Calculated properties

1. GaN (gallium(III) nitride), lithium on the gallium site neighboring scandium on the gallium site, charge -1, spin 1/2, about C1 symmetry, nucleus: Li with 4 N at 1.95 to 2.36 Å, part of the defect, 2.36 Å from the atom with the most spin: hybrid DFT (HSE06) principal ⁷Li hyperfine value (smallest in size) -0.19 MHz, principal ⁷Li hyperfine value (middle in size) -8.65 MHz, principal ⁷Li hyperfine value (largest in size) -8.78 MHz
2. MgO (magnesia), lithium on the magnesium site neighboring nitrogen on the oxygen site, charge +1, spin 1/2, about C1 symmetry, nucleus: Li with 1 N at 1.90 Å and 5 O at 1.92 to 2.30 Å, part of the defect, 1.9 Å from the atom with the most spin: hybrid DFT (HSE06) (remark: this charge is never the stable one) principal ⁷Li hyperfine value (smallest in size) 2.87 MHz, principal ⁷Li hyperfine value (middle in size) -4.84 MHz, principal ⁷Li hyperfine value (largest in size) -5.12 MHz